At the r²SCAN with independent particles and HSE06's gap, at 589 nm level, Mo3Al2O12 [Pbcn] shows a birefringence at 589 nm, if that lies below the direct gap of 0.008 and a refractive index at 589 nm, if that lies below the direct gap of 1.93.
According to r2SCAN meta-GGA, the (21-31) surface of AlLa3O6 [R-3] (remark: may be polar) has a surface energy of 1.0 J/m2.